Computed values

SevenNet-l3i5 (machine-learned potential) gives Cu3Au-type PtNi3(111) surface (6.3 Å thick film) a specific surface energy of 1.98 J m-2.

r²SCAN predicts that HfZrTi4N6 (P-1) has an electronic density of states near the Fermi level (within about 0.4 eV) of 0.377 states/eV per atom.

GGA-PBEsol gives ilmenite-type magnesium metagermanate (R-3) a maximum phonon frequency at Γ (simulation cell) of 686.4 1/cm.

GGA-PBE gives beta-BaZn2As2(101) surface (I4/mmm) (7.8 Å thick film) a specific surface energy of 0.63 J m-2.

rev-vdW-DF2 gives a neutral Bi vacancy (site 1 of 2) in GeBi2Se2Te2 (R3m) (28-atom cell, from the pure elements) a defect formation energy of 2.10 eV.

rev-vdW-DF2 gives an isolated sheet of ordered Sn0.5Ge0.5Se0.5Te0.5 (Pmc2_1) (3 ML) (remark: doubtful) an IP of 4.42 eV.

PBEsol+U gives the N_O defect (site 1 of 4) in ordered Ta0.5Nb0.5VO5 (P4) (10% N substitution) a total spin moment per cell of 1 μ_B and a largest local spin magnetic moment μ_spin of 0.451 μ_B.

PBE+D3(BJ) gives an isolated sheet of ScSbTe3 (P2/m) (3 ML) a cleavage energy of 0.42 J m-2.

r²SCAN gives Sn2SiC(11-20) surface (R3m) (7.7 Å thick film) an electronic density of states near the Fermi level (within about 0.2 eV) of 0.321 states/eV per atom.

MEAM (force field) predicts that NiCu2 (Immm) has a cell volume per atom of 11.5 Å³/atom.

r²SCAN predicts that AuIn2(111) surface (Fm-3m) (11.3 Å thick film) (remark: doubtful: it includes the strain energy of another functional's geometry) has a specific surface energy of 0.63 J m-2.

r²SCAN predicts that defect chalcopyrite zinc aluminum selenide has a Voigt–Reuss–Hill shear modulus of 27.47 GPa, a Hill Young's modulus E_H of 68.43 GPa, a C11 of 65.91 GPa, a C12 of 30.97 GPa, a C13 of 35.01 GPa and a C33 of 70.01 GPa.